First-principles data

InSbF6 [C2/m]; r²SCAN; theoretical band gap: 3.43 eV
MoNi3Zn2 [P4/mmm]; AM05; formation energy: -0.20 eV per atom
ordered Mg0.2Hg0.8S0.2Te0.8 [Imm2]; LAK (remark: doubtful: it includes the strain energy of another functional's geometry); formation energy: -0.25 eV per atom
NaZn2GaO4 [I-42m], +2% (110) biaxial strain, out-of-plane dimension fixed; PBEsol+U; energy relative to the unstrained cell: 6.908 meV/atom; mean in-plane stress, positive in tension: 4.970 GPa